Simulation summary

Calculations on MnZr₃N (space group Cmcm, orthorhombic) with DFT (r2SCAN) yield a max. atomic-sphere spin moment m_s of 3.66 Bohr magnetons. With DFT (r2SCAN), we obtain for PtRhTa₂ (space group Cmmm, orthorhombic) a mean atomic volume of 15.8 Å³ per atom. With DFT (r2SCAN), we obtain for Ga₂Rh₃Hf (space group P3̄m1, trigonal) an imaginary part of the interband dielectric function at 0.5 eV of 33, an imaginary part of the interband dielectric function at 0.75 eV of 25, an imaginary part of the interband dielectric function at 1 eV of 16, an imaginary part of the interband dielectric function at 1.25 eV of 15, an imaginary part of the interband dielectric function at 1.5 eV of 21 and an imaginary part of the interband dielectric function at 2 eV of 15. With hybrid DFT (HSE06), we obtain for BaAsTeO6 (space group P312) a calculated energy gap of 0.09 eV. With r²SCAN+rVV10, we obtain for La6Ge2SiTe3 (space group C2/m) an E_F-referenced center of mass of the occupied Ge 4p partial DOS of -0.75 eV, a Si 3p electron count per atom (filled states) of 3.2, an E_F-referenced center of mass of the occupied Si 3p partial DOS of -0.75 eV, a Te 5s electron count per atom (filled states) of 1.6, an E_F-referenced center of mass of the occupied Te 5s partial DOS of -11.16 eV and a Te 5p electron count per atom (filled states) of 4.5. With hybrid DFT (HSE06), we obtain for AmBa₆O₈ (space group Fm3̄m, cubic) a calculated energy gap of 2.45 eV. Calculations on AlIr₂YCa (space group Imm2, orthorhombic) with DFT (r2SCAN) yield a wavelength of the reflectance dip of 510 nm and a R at the reflectance dip of 41 %. With hybrid DFT (HSE06), we obtain for Bi₂Mg₂Sr (space group P3̄m1, trigonal) a calculated direct band gap of 1.13 eV, a calculated electronic band gap E_g with SOC included of 0.48 eV and a calculated direct band gap with SOC of 0.48 eV. Calculations on BiSnAu₂ (space group Pm, monoclinic) with DFT (r2SCAN) yield an electronic density of states at the Fermi level N(E_F) of 0.43 per eV per atom. Calculations on ThCN (space group C2/m, monoclinic) with DFT (r2SCAN) yield a C11 of 219 GPa, a C12 of 112 GPa, a C13 of 82.8 GPa, a C22 of 215 GPa, a C23 of 56.5 GPa and a C33 of 147 GPa. With r²SCAN+rVV10, we obtain for MgBa₂Sb₂ (space group Ibam, orthorhombic) a m_h* along c of 0.31 m₀, a m*_h,b of 0.49 m₀ and a hole effective mass along a of 1.0 m₀. With DFT (r2SCAN), we obtain for Sc₆P₂S₃ (space group C2/m, monoclinic) an electronic density of states at the Fermi level N(E_F) of 0.46 per eV per atom. Calculations on Sr3CaBi2O9 (space group P-1) with DFT (r2SCAN) yield a C11 of 183 GPa, a C12 of 59.4 GPa, a C13 of 84.7 GPa, a C22 of 190 GPa, a C23 of 68.5 GPa and a C33 of 211 GPa. With DFT (r2SCAN), we obtain for Y₂LaSi₄ (space group Immm, orthorhombic) a wavelength of the reflectance dip of 470 nm and a R at the reflectance dip of 39 %. With r²SCAN+rVV10 shifted to the HSE06 gap, we obtain for C₈H₇BrN₂ (space group P2₁/c, monoclinic) a long-wavelength limit of the optical refractive index n_∞ of 1.85, a high-frequency dielectric constant of 3.43, a refractive index at 589 nm of 1.92, a Δn (long-wavelength limit) of 0.337, a birefringence at 589 nm of 0.398 and an Abbe's number of 16. With hybrid DFT (HSE06), we obtain for RbKZn2AsP (space group P3m1) a calculated direct band gap of 1.27 eV and a calculated electronic band gap E_g with SOC included of 1.19 eV. Calculations on In₉Co₄Ti₁₁ (space group Cmmm, orthorhombic) with DFT (r2SCAN) yield an electronic density of states at the Fermi level N(E_F) of 0.42 per eV per atom. Calculations on Pt₆CrY (space group P4/mmm, tetragonal) with DFT (r2SCAN) yield an E_f of -0.66 eV atom⁻¹. Calculations on Sr₂BaSb₂ (space group P3̄m1, trigonal) with GW (G₀W₀@r²SCAN) yield a calculated energy gap of 2.05 eV. Calculations on In₃NiMg (space group P2₁/m, monoclinic) with DFT (r2SCAN) yield a calculated energy gap of 0.00 eV. With r²SCAN+rVV10, we obtain for BiAg₆Cl₁₂ (space group R3̄, rhombohedral) a mean atoms-in-molecules (AIM) charge on Ag of 0.76 e, a mean atoms-in-molecules (AIM) charge on Bi of 1.74 e and a mean atoms-in-molecules (AIM) charge on Cl of -0.52 e. With r²SCAN+rVV10, we obtain for CdSn2F6·6H2O (space group P-1) an electron effective mass of 0.95 m₀. Calculations on TaTi₄Bi₇O₂₁ (space group C2, monoclinic) with DFT (r2SCAN) yield a calculated direct band gap of 2.98 eV and a calculated electronic band gap E_g with SOC included of 2.69 eV. Calculations on MnLiIO₆ (space group P312, trigonal) with hybrid DFT (HSE06) yield a calculated direct band gap of 4.18 eV and a calculated electronic band gap E_g with SOC included of 3.95 eV. With DFT (r2SCAN), we obtain for AuPd₆Ba₂B (space group R3̄m, rhombohedral) a bare intraband plasma frequency ħω_p of 2.69 eV, an opaque-surface solar absorptance α_sol of 46 %, a VLT (10 nm film) of 26 %, an energy width ΔE of the hyperbolic window of 0.00 eV and a mean imaginary part of the interband dielectric function from 800 to 2500 nm of 29. Calculations on Fr2KMn2F7 (space group I4/mmm) with r²SCAN+U yield a Néel point of 45 K, a magnetic transition temperature from mean-field theory (MFT) of 87 K, a Curie-Weiss temperature θ_CW of -93 K, a bandwidth of the spin-wave dispersion of 9.0 meV and a highest magnon speed of 3.7 km/s. With DFT (r2SCAN), we obtain for NiIrCu (space group Cmcm) an absolute value of the nuclear quadrupole coupling constant of copper of 5.65 MHz and a highest zero-field quadrupole resonance frequency of the Cu nuclei of 2.85 MHz. Calculations on ZnPdYb (space group Pnma, orthorhombic) with DFT (r2SCAN) (remark: metallic, and in good metals electrons carry most of the heat) yield a B/G ratio of 3.36, a longitudinal elastic wave velocity (v_l) of 3.43 km/s, a shear wave velocity of 1.58 km/s, an average acoustic velocity of 1.78 km/s, a Debye temp. of 198 K and a κ_ph,min of 0.51 W/(m·K). Calculations on C₄H₇NO₆ (space group P2₁/c, monoclinic) with r²SCAN+rVV10 yield an electron effective mass of 6.40 m₀. Calculations on Ba2RhCuGa6 (space group R-3m) with DFT (r2SCAN) yield a mean atoms-in-molecules (AIM) charge on Ba of 1.21 e, a mean atoms-in-molecules (AIM) charge on Rh of -0.99 e, a mean atoms-in-molecules (AIM) charge on Cu of -0.46 e and a mean atoms-in-molecules (AIM) charge on Ga of -0.16 e. Calculations on TaRu3P2 (space group Pmc21) with DFT (r2SCAN) yield a Ta 5d electron count per atom (filled states) of 4.0, an E_F-referenced center of mass of the occupied Ta 5d partial DOS of -3.43 eV, a Ru 4d electron count per atom (filled states) of 7.3, an E_F-referenced center of mass of the occupied Ru 4d partial DOS of -3.23 eV, a P 3p electron count per atom (filled states) of 3.4 and an E_F-referenced center of mass of the occupied P 3p partial DOS of -5.92 eV. With DFT (r2SCAN), we obtain for Zn₈Mg₃Sr₃ (space group Immm, orthorhombic) a mean atoms-in-molecules (AIM) charge on Sr of 1.31 e, a mean atoms-in-molecules (AIM) charge on Mg of 0.95 e and a mean atoms-in-molecules (AIM) charge on Zn of -0.85 e.